Calculated properties

crystal & space group & case & theory & remark & result \\
\hline
3C-SiC & F-43m & Ge on Si's site, neutral, 1e20 defects/cm³ & PBEsol (partly with r2SCAN force constants) + T-matrix and Boltzmann transport & the same calculation in r2SCAN missed its lab check & average phonon-defect scattering rate at 2 THz due to the mass difference only 0.22 ns⁻¹; average phonon-defect scattering rate at 3 THz due to the mass difference only 1.5 ns⁻¹; average phonon-defect scattering rate at 4 THz due to the mass difference only 7.1 ns⁻¹; average phonon-defect scattering rate at 6 THz due to the mass difference only 140 ns⁻¹; average phonon-defect scattering rate at 8 THz due to the mass difference only 94 ns⁻¹; average phonon-defect scattering rate at 12 THz due to the mass difference only 49 ns⁻¹ \\
amorphous InGaZnO_x (In/Ga/Zn molar ratio 5/1/6) & - & Zn atom (bonded to 5 O; to 4 O without the defect; 3.92 Å from the defect) at interstitial H (charge -1; as a hydroxyl; nearest metals Zn at 2.4 Å, Zn at 2.5 Å, In at 2.6 Å, In at 2.6 Å and In at 3.1 Å) & DFT (r2SCAN) & not checked against measurements; a learned potential made the glass; it may ionize in a larger cell; metals trap two of the electrons, and in HSE06 such forms are almost never as stable as charge +1; includes a lasting rearrangement of the glass; without the cell's charged background, about 0.2 eV higher per unit of positive charge; with the core hole its sign may differ & initial-state ΔBE(Zn 1s) vs. the Zn mean in the defect-free film -0.39 eV; defect-induced initial-state shift in the Zn 1s binding energy of the same atom -0.18 eV \\
amorphous In-Ga-Zn oxide (In:Ga:Zn = 2:1:1) & - & O atom (bonded to 3 In and 1 Zn at 1.97 to 2.22 Å), defect-free, quenched sample 1 & r2SCAN with semicore states & such values missed their lab check; a learned potential made the glass & NQCC C_Q for ¹⁷O -1.96 MHz \\
Ge substituting for one Zr atom at a depth of 4.3 Å in Si-terminated ZrSi$_2$(021) & - & axes c < a < b & r2SCAN+rVV10 on rescaled rev-vdW-DF2 geometries & the same calculation in rev-vdW-DF2 missed its lab check on pure metals; reference state: metastable, as a structure with a displaced host atom lies lower & segregation energy E$_{seg}$ with respect to the same type of site at a depth of 4.6 Å (negative if this site is favoured) 0.13 eV \\